GGA-PBEsol predicts that Zn2CuNi8Si12P [F-43m, cubic] has a calculated density of 5.49 g cm⁻³, a signed distance to the hull of all other phases (positive above) of 61 meV atom⁻¹ and a N(EF) of 0.29 per eV per atom.

r²SCAN predicts that Sn6Ca3SrGe2P8 [R-3m, rhombohedral] has a calculated density of 4.53 g cm⁻³, a signed distance to the hull of all other phases (positive above) of 31 meV atom⁻¹, a cohesive energy of 3.68 eV/atom and a N(EF) of 0.03 per eV per atom.

r²SCAN predicts that PbAs4O12 [R-3, rhombohedral] has a calculated density of 4.94 g cm⁻³, a signed distance to the hull of all other phases (positive above) of 66 meV atom⁻¹ and a cohesive energy of 4.02 eV/atom.

r²SCAN gives Ru31Ti17Ge16 [I-43m, cubic] a calculated density of 9.59 g cm⁻³, a signed distance to the hull of all other phases (positive above) of 20 meV atom⁻¹, a cohesive energy of 6.01 eV/atom and a N(EF) of 0.09 per eV per atom.